When SbB5P6 [Amm2] is calculated with DFT (PBE) (remark: doubtful: it includes the strain energy of another functional's geometry), the ΔEf is 0.4 eV/atom.
We ran DFT-LDA on ordered Ga0.4Al0.6P [R3m] and found that its volume is 20 Å³ per atom.
We ran DFT (PBEsol) on In4CuAg [I422] and found that its volume is 20 Å³ per atom.
We ran DFT (PBE) on RuSi2 [Fm-3m] (on the lattice of NiSi2) and found that its lowest q = 0 optical phonon frequency ν_opt (minus sign if imaginary) is 338.6 cm-1.